First-principles data

a bilayer of HfSSe (S-Hf-Se from the bottom) on HfSSe (Se-Hf-S from the bottom) midway between AcB CaB and AcB AbC stacking, sites lettered from the bottom, anions in capitals by HSE06-D3(BJ) on r²SCAN+rVV10 geometries (remark: not checked against measurements; sensitive to the layer spacing, which this method didn't relax) -> energy relative to AcB CaB stacking 18.06 meV per unit cell